At the DFT (r2SCAN) level, KNaAu2H6 [P4/nmm] shows a V/N of 13 A^3/atom.

At the hybrid DFT (HSE06) level, Ga$_{8}$P$_{6}$Se$_{2}$S [#20] shows a formation enthalpy of -0.6 eV atom⁻¹.

At the DFT (r2SCAN) level, tetragonal Na$_{2}$ZnSnS$_{4}$ shows a high-frequency dielectric constant of 4.41.

At the hybrid DFT (HSE06) level, kyawthuite (bismuth antimonate) shows a computed direct band gap of 4.39 eV, a density of 8.25 g/cm³ and an E$_{hull}$ (compound itself excluded from the hull) of -68 meV per atom.